Calculations on KWB3O8 (P1) with DFT-r2SCAN yield a V/N of 15 Å3/atom.

Calculations on cubic PbTh (Fm-3m) with PBEsol with the coupling to phonons yield a Sommerfeld coefficient of 1.63 mJ/(mol K²).

With DFT-PBEsol, we obtain for δ′-Ti2N (I41/amd) an electrical resistivity due to phonon scattering at 300 K along the least resistive direction of 29.33 uOhm cm, a ρ_max/ρ_min over crystal directions of 1.32 and a 300 K nanowire resistivity for a square cross section 8 nm on a side of 45.3 uOhm cm.

Calculations on monoclinic CdGeSiO5 (C2/c) with a calculation of effective masses (r²SCAN on HSE06's structure, without spin-orbit coupling) yield a lowest hole effective mass in any crystal direction of 2.18 m0, a highest hole effective mass in any crystal direction of 28.57 m0, a splitting between the top two valence bands at the VBM of 0.31 eV, a minimum CB to CB+1 separation ΔE_min around the CBM of 3.02 eV and a minimum splitting between the top two valence bands near the VBM of 0.05 eV.

Calculations on cubic BiCdNa (F-43m) with PET-OMAD, quasi-harmonic to first order (on a structure that the potential relaxed and DFT didn't) yield a MLIP-predicted CLTE at T = 300 K, averaged over the three axes of 24.4 ppm/K, a Grüneisen γ (300 K, ML potential) of 1.66, a linear thermal expansion coefficient along the a axis at 300 K from a machine-learning potential of 24.4 ppm/K, a linear thermal expansion coefficient along the b axis at 300 K from a machine-learned potential of 24.4 ppm/K and a thermal expansion coefficient along the c axis at 300 K from a machine-learned potential of 24.4 ppm/K.

With DFT-r2SCAN, we obtain for tetragonal LiN (I-4m2) a D_calc of 1.94 g/cm^3, a decomposition energy (negative if stable) of 15 meV/atom and a DOS at E_F of 0.19 per eV per atom.

Calculations on tetragonal Ru6Sc7Cl2 (I4/mmm) (wavelength: 633, thickness: 10) with r²SCAN+rVV10 yield a CIELAB chroma of 3, a solar absorptance of a flat surface of 46 %, a daylight transmittance at a film thickness of 10 nm of 39 %, a spectral width of the hyperbolic region of 0.50 eV and a ΔR between polarizations at 633 nm of 14 points.

With r²SCAN+rVV10, we obtain for monoclinic SnAgP2Se6 (C2) a V/N of 25 Å3/atom.

Calculations on rhombohedral Na5Sb2H (R3m) with DFT-r2SCAN yield a V/N of 26 Å3/atom.

With r²SCAN+rVV10, we obtain for ferruccite (NaBF4) (Cmcm) a frequency of the lowest-lying optical mode of 39 cm-1, a highest Γ-point phonon frequency including LO–TO splitting of 1187 cm-1 and a total width of the hyperbolic bands of 187 cm-1.

Calculations on tetragonal PaLiN2 (I41/amd) with DFT-HSE06 yield a calculated band gap E_g of 2.9 eV.

Calculations on tetragonal Cs3NbO8 (I-42m) with r²SCAN with independent particles and HSE06's gap yield a high-frequency dielectric constant ε_∞ in the independent-particle approximation of 2.98, an Abbe number (ν_d) of 46.5, a difference in optical absorption threshold between polarizations of 0.06 eV and an α(589 nm) of 0.00 per μm.